Computed values

| Crystal | Symmetry | System | Theory | Remark | Result |
|---|---|---|---|---|---|
| fluorinated monoclinic HfO2(001), with 7.6 bridging F per nm² | - | F atom (in ClF2; bonded to Cl; F-Cl 1.71 Å) of reacted ClF3 (split into ClF2 (on O) and F (on Hf)), coverage 0.95 per nm² | HSE06 ΔSCF on r²SCAN+rVV10 geometries | its lab check passed, but had no case like this; one of several forms of this termination; the surface is metastable, as it has a lower form; other products may be lower | core-level F 1s binding energy (from the vacuum level of the adsorbate-free surface, calibrated to one measured line) 690.37 eV |
| splitting of surface-bound HI into hydrogen and iodine adatoms on the (0001) face of ruthenium precovered with 6.9 chlorine atoms per square nanometer | - | lateral cell area: 1.02 nm² | optB88-vdW//rev-vdW-DF2 | not checked against measurements | reaction energy (each species adsorbed separately) -1.14 eV |
| wurtzite BeO | - | substitutional W on the Be site | r2SCAN | this charge state isn't settled | distance from the W atom to its nearest neighbour, O (charge +1) 1.88 Å; displacement of the W atom from the lattice site (charge +1) 0.32 Å; distance from the W atom to its nearest neighbour, O (charge -4) 2.01 Å; displacement of the W atom from the lattice site (charge -4) 0.32 Å |
| third transition state in the aqueous cleavage of the Si-As bond of SiF3-AsH2 (a cluster model of arsenic-doped silicon) by water | - | 3 further explicit waters, in pure water, associative path; at this point: Si-As breaks and 2 H transfers | B3LYP-D4/C-PCM | - | Si-As distance (bond to the leaving group) 2.490 Å; magnitude of the imaginary frequency 1089 cm-1 |
| Hf in place of Zn at the 180° domain wall on (21-30) in wurtzite ZnO | - | an IDB* with a kink every 2½ cells, whose step moves those kinks, charge +2, one defect per 89 Å² of wall | HSE06 on r²SCAN+rVV10 geometries | not checked against measurements; uncorrected for its images' field, which can attract the wall | barrier for the wall to step through the defect (easier direction) 0.123 eV; barrier for the wall to step through the defect (harder direction) 0.124 eV; highest overall climb for the wall to pass the defect (easier direction) 0.786 eV; highest overall climb for the wall to pass the defect (harder direction) 0.795 eV |
| rutile SnO2 | P4_2/mnm, no. 136 | substitutional Tc on the Sn site, net magnetization 1 μB (q = +2), 2 μB (q = +1) | r2SCAN | such values missed their lab check | emission width at 0 K (electron capture at charge +2) 0.48 eV |
| hexagonal La2O3 | P-3m1, no. 164 | substitutional C on the O site, charge 0, spin 1, on the O site with 6 La at a mean 2.73 Å, about C2h symmetry, nucleus: La with 6 O at 2.34 to 2.76 Å and 1 C at 2.79 Å, 2.79 Å from the atom with the most spin, mean of 4 alike | PBEsol on HSE06 geometries | - | net spin on the atom (in its Voronoi cell) 0.048 electrons |
| single gold atom on the (100) face of palladium | - | - | transition-state theory on r²SCAN+rVV10 with PBEsol's prefactor | this method missed its lab check on barriers; the slab's magnetism may be an artefact; the prefactor is assumed, and may be tenfold off | rate per path of exchange with a surface atom (25 °C) 9.7e-05 s⁻¹; rate per path of exchange with a surface atom (100 °C) 0.19 s⁻¹; rate per path of exchange with a surface atom (250 °C) 1000 s⁻¹; rate per path of exchange with a surface atom (400 °C) 120000 s⁻¹ |
| the gas-phase dissociative ionization e⁻ + La(NEtMe)2(OH) → La(NEtMe)(OH) + NEtMe⁺ (rearranged) + 2 e⁻ | - | - | ωB97M-V//ωB97X-D3(BJ) | not checked against measurements | thermochemical threshold energy at 0 K 8.63 eV |
| 4H-SiC | P63mc | Ga on Si's site next to a vacancy of Si, on the hexagonal site of Si and the hexagonal site of Si, net spin 1 μB at charge 0 and 2 μB at charge -1, in a metastable form at charge -1 | HISS + one-dimensional multiphonon theory with HSE06 coupling | the same atoms are lower as another defect; may be a broken-symmetry spin state; the spin is unsure; the pair isn't bound at some charges; other routes probably dominate; such values missed their lab check badly, and real capture can be far faster | direct multiphonon capture cross-section at 300 K (hole capture at charge -1) 5.4e-15 cm² |
| an extra Ti atom in amorphous HfO2 | - | mean over cells' lowest sites | r2SCAN | not checked against measurements; a learned potential made the glass; an electronic state is unsure | transition level above valence band (+3/+2) 3.03 eV |
| antipolar orthorhombic (Pbca) HfO2 with La on 12.5% of the cation sites and compensating vacancies on 3.12% of the O sites | - | clamped to the polar phase's (111) plane at -2% biaxial strain, in its own lowest orientation, one quasi-random Hf28La4O62 cell | r²SCAN+rVV10 | not checked against measurements | calculated band gap (counting any defect levels) 4.42 eV |
| Mo3Si | Pm-3n, no. 223 | Ar interstitial migration | r2SCAN | not checked against measurements; the small cell strains the interstitial, raising its energy | migration barrier for diffusion in three dimensions (without zero-point energy) 0.36 eV; migration barrier for diffusion in three dimensions (with zero-point energy) 0.34 eV |
| zinc-blende GaAs | F-43m, no. 216 | Ga–Te defect pair (Ga_As–Te_As), charge 0, spin 1/2, about Cs symmetry, nucleus: Ga with 4 Ga at 2.38 to 2.56 Å, part of the defect and with the most spin | PBEsol on HSE06 geometries | - | net spin on the atom (in its Voronoi cell) 0.191 electrons |
| zinc-blende CdTe | F-43m | P on Te's site next to P on Te's site, charge +2, C1 symmetry | HSE06 at r²SCAN's lattice | - | bond length P-P (at the defect, 64-site cell, one k-point) 2.211 Å |
| the reaction Ru(CO)4* → Ru(CO)3* + CO* on Al-terminated RuAl(100) precovered with 7.4 CO per nm² | - | 1.07 nm² cell | optB88-vdW//rev-vdW-DF2 | the same calculation in rev-vdW-DF2 missed its lab check on clean surfaces' barriers; an adsorbed state may be short-lived | activation barrier from the adsorbed reactant 0.13 eV |
| Ni interstitial in a-MgAl2O4 | - | E_F halfway between the valence and conduction band edges | HSE06 on r²SCAN geometries | not checked against measurements; a learned potential made the glass | most stable charge state 1 e |
| W | Im-3m, no. 229 | foreign Al atom on the (110) crystal face, substitutional Al on a top-layer W site at the step foot of unreconstructed vicinal (5 4 -1), 11.6 Å wide terraces, one Al every 8.2 Å along the [1-11] step direction | PBEsol | converged only to about 0.04 eV | change in the work function from the clean surface's 0.01 eV |
| OH-terminated α-cristobalite SiO2(101) bearing 4.9 single Si–OH groups per square nanometer | - | Cl atom (in Cl2H2O2V; bonded to V; accepting an H bond from O) of the adsorbed product of the step O-VOCl2* + H2O → O-VCl2(OH)2* (earlier: VOCl3 binds at O-H and loses Cl as HCl), θ = 0.61 nm⁻² | PBEsol ΔSCF on r²SCAN+rVV10 geometries | not checked against measurements; the product may have lower forms | core-level Cl 2p3/2 binding-energy shift (relative to Cl bonded to V in gaseous VOCl3) -2.06 eV |
| H-terminated Si(110) (apart from the reaction site) | - | gain peak (mostly the umbrella of CH3 bonded to Ga) in the infrared difference spectrum (after less before, reacting groups only, field normal to the surface, 20 cm-1 line width) of the step Ga(CH3)3(g) → Ga(CH3)2* + CH3* (at two bonded surface atoms (bare Si and bare Si)), A_cell = 1.3 nm² | r²SCAN+rVV10 | the product may have lower forms | harmonic wavenumber 1200 cm-1 |
| m-ZrO2 | - | substitutional Ir on the Zr site, net magnetization 0 μB (q = -1), 1 μB (q = -2) | DD-r²SCAN | a lower electronic state was found; one charge is never the lowest (negative U); one vibration describes it poorly; the carrier changes its orbital on the way; from an extrapolated curve; such barriers missed their lab check, and real ones can be far lower | Marcus capture barrier (electron capture at charge -1) 0.18 eV |
| W substituting for Hf near the interface of amorphous HfO2 on single-layer WS2 | - | 5.7 Å into the amorphous HfO2 from interface 1, at a site bonded to 6 O, Fermi level at the VBM of monolayer WS2, against bcc W and hcp Hf | HISS | one site in one model; a hybrid's energy for a metal is a doubtful reference; not checked against measurements | formation energy (charge +2) 2.00 eV; formation energy (charge +1) 3.52 eV; formation energy (charge 0) 5.85 eV |
| Langmuir–Hinshelwood step cyclo[C(O)CCH2CH2CHCCH2CH2](a) + O(a) → cyclo[C(O)CCHCH2CHCCH2CH2](a) + OH(a) over Pt(111) | - | - | rev-vdW-DF2 | - | C-H distance in the transition state (breaking bond) 1.39 Å; H-O distance in the transition state (forming bond) 1.53 Å; magnitude of the transition state's imaginary frequency (rigid slab) 1174 cm-1; net Bader charge on the adsorbate in the transition state -0.78 e; zero-point correction to the forward barrier -0.16 eV |
| subsurface interstitial H under the Mo(100) surface | - | 1.3 H atoms/nm², most stable site up to 2.15 Å deep | BEEF-vdW on rescaled rev-vdW-DF2 geometries | the same calculation in rev-vdW-DF2 missed its lab check on pure metals | absorption energy (H taken from gaseous ½ H2, negative if exothermic) 0.65 eV; energy relative to H on the surface 1.25 eV |
| gas-phase dissociative electron attachment e⁻ + Hf(NMe2)3(SMe) → Hf(NMe2)2(SMe) + NMe2⁻ | - | - | ωB97M-V//ωB97X-D3(BJ) | not checked against measurements | thermochemical threshold energy at 0 K 3.77 eV |
| ZnO in the flat-layer P6_3/mmc-type hexagonal structure (planarity imposed), cation sites 12.5% occupied by Sc and 6.25% vacant for charge neutrality | - | zero stress, one Zn39Sc6O48 special quasirandom structure (SQS) | r2SCAN | not checked against measurements | energy relative to the wurtzite phase 47.7 meV per formula unit |
| non-crystalline In–Ga–Zn oxide with [In]:[Ga]:[Zn] = 1:1:2 | - | Ga atom (bonded to 4 O; 2.33 Å from the defect) at interstitial H (charge -1; as a hydroxyl; nearest metals Ga at 2.3 Å, Ga at 2.4 Å, In at 2.8 Å, In at 2.8 Å and Zn at 2.9 Å) | LAK on r²SCAN geometries | such values missed their lab check; a learned potential made the glass; it may ionize in a larger cell; metals trap two of the electrons, and in HSE06 such forms are almost never as stable as charge +1; includes a lasting rearrangement of the glass | quadrupole coupling C_Q of ⁷¹Ga -10.4 MHz |
| ordered In0.25Al0.75As | P-43m, no. 215 | Na interstitial, ordered alloy, chemical potentials referenced to the elemental phases | r²SCAN with HSE06 band edges | a lower state may be missing; not checked against measurements | formation energy with Fermi level in mid gap 0.58 eV; most stable charge with Fermi level in mid gap 1 e |
| OH⁻ attack on cluster-modeled low-k organosilicate (Si(CH3)F2-OSiH3) in water with Si-O bond rupture | - | extra explicit waters: 3, etchant: 1 M, mechanism: associative | r²SCAN-D4/SMD//B3LYP-D4 | this method missed its lab check | Gibbs energy barrier at 25 °C (largest rise from the reactants or any minimum reached first) 40.5 kJ/mol; log10 of the Eyring rate per bond in s⁻¹ (25 °C, 1 mol/L of etchant) 5.7 |
| OsAl | Pm-3m, no. 221 | unsupported (110) film with a thickness of 0.21 nm, made, 1-atomic-layer slab, [1-10] transport direction, 300 K | r2SCAN | not checked against measurements; the relaxation wasn't fully converged; magnetic here, unlike the bulk, perhaps spuriously | ballistic conductance per width 4.16 G₀/nm; ballistic conductance per cross-sectional area 1.52 ×10¹⁵ S/m²; ratio to the bulk's ballistic conductance per area 1.12; ratio to the bulk's conductivity (at the same constant relaxation time) 1.56; share of the ballistic conductance in the majority spin channel 47 % |
| amorphous In-Ga-Zn oxide (In:Ga:Zn = 3:1:1) | - | O atom (of those within 4 Å) whose 1s level changes most at an O vacancy (charge +2) | r²SCAN ΔSCF | not checked against measurements; a learned potential made the glass; some sites aren't minima in HSE06; some sites include a lasting rearrangement of the glass | scatter (1σ) of the core-level O 1s binding-energy shift (over 34 sites) 0.36 eV |
| Ni(111) (clean surface) | - | ordered monolayer of the phosphonic acid C12H27O3P (R-PO(OH)2 → RPO3H* + ½ H2, R = dodecyl), 3.85 molecules/nm², 1 per cell | rev-vdW-DF2 | this kind of calculation missed its lab check | monolayer thickness (from the uncoated surface's top atom to the molecules', not counting H) 13.4 Å |